Formula; Space group; Functional; Remark; Result
SrZnO2; Cmcm; rev-vdW-DF2; -; reciprocal of the direction-averaged inverse hole effective mass 1.093 m₀
Cs2K2OBr2; I4/mmm; SCAN; doubtful; reciprocal of the direction-averaged inverse hole effective mass 1.831 m₀
ordered Mg0.4Hg0.4Zn0.2S; R3m; HLE17; -; reciprocal of the direction-averaged inverse hole effective mass 0.550 m₀
AlPbO3; P-31m; SCAN; -; reciprocal of the direction-averaged inverse hole effective mass 0.148 m₀
Na2CdGeSeS3; Cm; vdW-DF3-opt1; -; "reciprocal of the direction-averaged inverse hole effective mass 0.908 m₀; ΔE_mix vs. I-42m Na2CdGeSe4 and I-42m Na2CdGeS4 3.838 meV atom⁻¹"
Rb4HgP2; R-3m; BEEF-vdW; -; reciprocal of the direction-averaged inverse hole effective mass 2.286 m₀
ordered LiIn0.5Ga0.5S2; I-4; DFT (r2SCAN); -; reciprocal of the direction-averaged inverse hole effective mass 0.709 m₀
ordered W0.5Mo0.5O3; R3m; AM05; doubtful; reciprocal of the direction-averaged inverse hole effective mass 1.728 m₀
Li2CaI4; Cmmm; DFT (r2SCAN); -; reciprocal of the direction-averaged inverse hole effective mass 0.738 m₀
ordered Cd0.75Zn0.25Se0.75Te0.25; Cm; DFT-PBEsol; -; "reciprocal of the direction-averaged inverse hole effective mass 0.159 m₀; modulus of rigidity (Hill average) 16.45 GPa; Hill Young's modulus EH 44.52 GPa; Voigt-Reuss-Hill Poisson ratio ν_VRH 0.353; polycrystalline longitudinal elastic wave velocity vl 3.568 km s⁻¹"
Tl3In2P3S3; Pmm2; MS1; -; "reciprocal of the direction-averaged inverse hole effective mass 0.205 m₀; ΔE_mix vs. Pmm2 In5P3S3 and Pmm2 Tl5P3S3 9.364 meV atom⁻¹"
SnHgS2; P3m1; DFT-PBEsol; doubtful: the gap is so narrow that the bands may be inverted; reciprocal of the direction-averaged inverse hole effective mass 0.457 m₀
ordered CdSn0.5Si0.5P2; I-42m; hybrid DFT (HSE06); doubtful; reciprocal of the direction-averaged inverse hole effective mass 0.234 m₀
ordered CsSr0.5Ca0.5Cl3; Fm-3m; TASK; doubtful; reciprocal of the direction-averaged inverse hole effective mass 2.263 m₀
La3Tl3S3TeSe2; Cm; DFT (r2SCAN); -; "reciprocal of the direction-averaged inverse hole effective mass 0.436 m₀; highest zone-center phonon frequency of the computed cell 222.8 cm^-1; ΔE_mix vs. R3m LaTlSSe and R3m LaTlSTe 2.523 meV atom⁻¹"
LiAuH2; R-3m; DFT-PBEsol; -; reciprocal of the direction-averaged inverse hole effective mass 0.100 m₀
Sc4S3O5; Cm; DFT (r2SCAN); doubtful; reciprocal of the direction-averaged inverse hole effective mass 1.012 m₀
Sr3VAsO8; R3m; rev-vdW-DF2; doubtful; reciprocal of the direction-averaged inverse hole effective mass 2.226 m₀
CsK2LaI6; R3; mBEEF; doubtful; reciprocal of the direction-averaged inverse hole effective mass 5.727 m₀
LuAuO2; P63/mmc; DFT-PBEsol; -; "reciprocal of the direction-averaged inverse hole effective mass 0.643 m₀; modulus of rigidity (Hill average) 31.37 GPa; Hill Young's modulus EH 87.25 GPa; elastic constant C11 184.8 GPa; elastic constant C12 68.30 GPa"
GaAl2P2As; I-4m2; PBEsol+D3(BJ); -; "reciprocal of the direction-averaged inverse hole effective mass 0.264 m₀; modulus of rigidity (Hill average) 44.75 GPa; Hill Young's modulus EH 114.5 GPa; elastic constant C11 155.9 GPa; elastic constant C12 37.62 GPa"
ordered Ba0.5Sr0.5SO3; R-3; DFT-PBEsol; doubtful: two programs disagree under PBEsol; reciprocal of the direction-averaged inverse hole effective mass 3.370 m₀
In3Al3P5As; Cm; PBEsol+D3; -; reciprocal of the direction-averaged inverse hole effective mass 0.298 m₀
KTlS5; Cm; DFT (r2SCAN); -; reciprocal of the direction-averaged inverse hole effective mass 1.598 m₀